First-principles data

the reaction Ru(cymene)(chd)* + O* → Ru(cymene)* + cyclo[CH(O)CH2CH2CHCHCH]* on Ru(10-15) precovered with 5.9 O per nm² (1.69 nm² cell, chd: 1,3-cyclohexadiene, cymene: p-cymene) was studied in RPBE//rev-vdW-DF2 (remark: the barrier may be far too high, as the path may not begin at the reactant's lowest pose; the layer rearranges into a higher form than its reference, and a lower one may exist; the search may have missed a lower arrangement of the layer; a lower path, on which other bonds change too, may exist; the clean surface was searched harder than the layer; an earlier saddle may be higher; the clean surface's cell may differ in width; the clean surface's value is doubtful), where its difference in gas-referenced transition-state energy between the covered and clean surfaces (covered − clean) equals 3.29 eV.
Within optB88-vdW//rev-vdW-DF2, HCOOH* dissociation to COOH* and H* on the Mo(110) surface with 2.3 preadsorbed EtCp ligands per nm² (simulation cell of 1.75 nm² in the surface plane) (remark: the same calculation in rev-vdW-DF2 missed its lab check on clean surfaces' barriers; the barrier may be far too high, as the path may not begin at the reactant's lowest pose; the clean surface's cell may differ in width) is found to have a difference in gas-referenced transition-state energy between the covered and clean surfaces (covered − clean) of 0.18 eV.
the reaction Ir(MeCp)(cod)* → Ir(cod)* + (MeCp)* on Ir(111) precovered with 5.6 CO per nm² (1.61 nm² cell, cod: 1,5-cyclooctadiene) was studied in optB88-vdW//rev-vdW-DF2 (remark: the same calculation in rev-vdW-DF2 missed its lab check on clean surfaces' barriers; DFT didn't follow the whole path; the clean surface's value is doubtful), where its difference in gas-referenced transition-state energy between the covered and clean surfaces (covered − clean) equals 0.38 eV.
Within optB88-vdW//rev-vdW-DF2, the reaction Rh(CH2CHCHCH2)(Cp)* + O* → Rh(cyclo[CCHCHCHCH])(CH2CHCHCH2)* + OH* on Rh(111) precovered with 10.2 O per nm² (1.57 nm² cell) (remark: the same calculation in rev-vdW-DF2 missed its lab check on clean surfaces' barriers; the barrier may be too high, as the path starts above the reactants' lowest state; the clean surface's cell may differ in width; it binds differently on the clean surface) is found to have a difference in gas-referenced transition-state energy between the covered and clean surfaces (covered − clean) of 2.36 eV.
the reaction Al(CH3)3* → Al(CH3)2* + CH3* on Al-terminated RuAl(100) precovered with 2.5 Me-amd per nm² (1.61 nm² cell, Me-amd: N,N'-dimethylacetamidinate) was studied in optB88-vdW//rev-vdW-DF2 (remark: the same calculation in rev-vdW-DF2 missed its lab check on clean surfaces' barriers; the layer rearranges into a higher form than its reference, and a lower one may exist; the clean surface's cell may differ in width), where its difference in gas-referenced transition-state energy between the covered and clean surfaces (covered − clean) equals 0.39 eV.
the reaction MoH2Cp2* → MoH2(Cp)* + (Cp)* on Si-terminated tetragonal MoSi2(112) precovered with 7.3 H per nm² (simulation cell of 1.65 nm² in the surface plane) was studied in r2SCAN+rVV10//rev-vdW-DF2 (remark: the same calculation in rev-vdW-DF2 missed its lab check on clean surfaces' barriers; the surface itself rearranges; the layer rearranges into a higher form than its reference, and a lower one may exist; DFT didn't follow the whole path; the clean surface's value is doubtful), where its difference in gas-referenced transition-state energy between the covered and clean surfaces (covered − clean) equals 0.91 eV.